Calculated properties

1. ZnPt2MgSr (I-4m2): DFT (r2SCAN) first-neighbor distance r(Mg–Pt) 2.63 Å, first-neighbor distance r(Pt–Zn) 2.63 Å, first-neighbor distance r(Sr–Pt) 3.25 Å
2. MnTl2CsCl5 (I4/mcm): r2SCAN+U+rVV10 first-neighbor distance r(Mn–Cl) 2.36 Å, first-neighbor distance r(Tl–Cl) 3.14 Å, first-neighbor distance r(Cs–Cl) 3.55 Å
3. AgPd3Mg2 (P4/mmm): DFT (r2SCAN) first-neighbor distance r(Mg–Pd) 2.67 Å, first-neighbor distance r(Pd–Ag) 2.81 Å
4. Ir5Ta4Hf (P4/mmm): DFT (r2SCAN) first-neighbor distance r(Ta–Ir) 2.77 Å, first-neighbor distance r(Hf–Ir) 2.84 Å
5. ScCu2S3 (C2/m): DFT (r2SCAN) first-neighbor distance r(Cu–S) 2.23 Å, first-neighbor distance r(Sc–S) 2.49 Å
6. Li4MnFe3B4O12 (P1): r2SCAN+U first-neighbor distance r(B–O) 1.37 Å, first-neighbor distance r(Li–O) 1.88 Å, first-neighbor distance r(Fe–O) 1.97 Å, first-neighbor distance r(Mn–O) 2.06 Å
7. In3Sc2La (P4/mmm): DFT (r2SCAN) first-neighbor distance r(Sc–In) 3.08 Å, first-neighbor distance r(La–In) 3.42 Å
8. TlKS3 (Cmc2_1): r2SCAN+rVV10 shortest S–S distance 2.09 Å, first-neighbor distance r(K–S) 3.11 Å, first-neighbor distance r(Tl–S) 3.13 Å
9. Au2Cu8Ni (C2/m): DFT (r2SCAN) shortest Cu–Cu distance 2.47 Å, first-neighbor distance r(Ni–Cu) 2.48 Å, first-neighbor distance r(Cu–Au) 2.58 Å
10. Fe5La (P6/mmm): DFT (r2SCAN) shortest Fe–Fe distance 2.49 Å, first-neighbor distance r(La–Fe) 3.06 Å
11. VYRbCl6 (P-31c): r2SCAN+U+rVV10 first-neighbor distance r(V–Cl) 2.51 Å, first-neighbor distance r(Y–Cl) 2.64 Å, first-neighbor distance r(Rb–Cl) 3.23 Å
12. Nd2PrRb3S6 (C2/m): r2SCAN+rVV10 first-neighbor distance r(Nd–S) 2.86 Å, first-neighbor distance r(Pr–S) 2.88 Å, first-neighbor distance r(Rb–S) 3.32 Å
13. Zn6Cu5Mn (Immm): DFT (r2SCAN) first-neighbor distance r(Cu–Zn) 2.53 Å, first-neighbor distance r(Mn–Zn) 2.64 Å
14. hexagonal beryllium nitride: DFT (r2SCAN) first-neighbor distance r(Be–N) 1.64 Å
15. Cd2MgP2 (P-3m1): DFT (r2SCAN) first-neighbor distance r(Cd–P) 2.61 Å, first-neighbor distance r(Mg–P) 2.84 Å
16. Ca2La3YTe6 (C2/m): r2SCAN+rVV10 first-neighbor distance r(Y–Te) 3.09 Å, first-neighbor distance r(Ca–Te) 3.12 Å, first-neighbor distance r(La–Te) 3.23 Å